DFT results

ZnO (zinc(II) oxide), electron transport by HSE06 + SOC => Seebeck coefficient at 900 K and a carrier concentration of 1e+18 cm⁻³ -461 μV K⁻¹, Seebeck coefficient at 900 K and a carrier concentration of 1e+19 cm⁻³ -267 μV K⁻¹, Seebeck coefficient at 900 K and a carrier concentration of 1e+20 cm⁻³ -104 μV K⁻¹
SrAl2O4 (C2) by DFT-r2SCAN => C44 50.9 GPa, C55 60.3 GPa, C66 43.3 GPa, C15 20.8 GPa, C25 1.8 GPa, C35 9.7 GPa
Ca2CrTaO6 (C2/m) by r2SCAN+U => calculated band gap E_g 2.76 eV
Ba3LaIrO6 (R-3c), valence-band holes by r2SCAN + SOC (remark: The holes are so heavy that they may hop rather than move in bands, which the calculation assumes) => Seebeck coefficient at 900 K and a carrier concentration of 1e+18 cm⁻³ 784 μV K⁻¹, Seebeck coefficient at 900 K and a carrier concentration of 1e+19 cm⁻³ 593 μV K⁻¹, Seebeck coefficient at 900 K and a carrier concentration of 1e+20 cm⁻³ 394 μV K⁻¹, Seebeck coefficient at 900 K and a carrier concentration of 1e+21 cm⁻³ 190 μV K⁻¹
PtP2O7 (platinum pyrophosphate) (P2_1/c), at a temperature of 600 K by DFT-r2SCAN => phononic part of the thermal conductivity 3.6 W m⁻¹ K⁻¹, isotopically pure lattice thermal conductivity 3.6 W m⁻¹ K⁻¹, lattice thermal conductivity of a polycrystal with 100 nm grains 2.6 W m⁻¹ K⁻¹, lattice contribution to the thermal diffusivity 1.2 mm²/s, ρc_v 2.88 MJ/(m³ K), heat-capacity-weighted anharmonic phonon linewidth as a percentage of frequency 3.1
ordered Ga0.5Al0.5F3 (R-3), electron transport by HSE06 + SOC => Seebeck coefficient at 900 K and a carrier concentration of 1e+18 cm⁻³ -563 μV K⁻¹, Seebeck coefficient at 900 K and a carrier concentration of 1e+19 cm⁻³ -366 μV K⁻¹, Seebeck coefficient at 900 K and a carrier concentration of 1e+20 cm⁻³ -179 μV K⁻¹
Cu9SbAs2S12 (I-42m) by DFT-r2SCAN => volume 18.5 Å3/atom
Bi4V2O11 (P-1), electron transport by HSE06 + SOC => Seebeck coefficient at 900 K and a carrier concentration of 1e+18 cm⁻³ -720 μV K⁻¹, Seebeck coefficient at 900 K and a carrier concentration of 1e+19 cm⁻³ -522 μV K⁻¹, Seebeck coefficient at 900 K and a carrier concentration of 1e+20 cm⁻³ -325 μV K⁻¹, Seebeck coefficient at 900 K and a carrier concentration of 1e+21 cm⁻³ -134 μV K⁻¹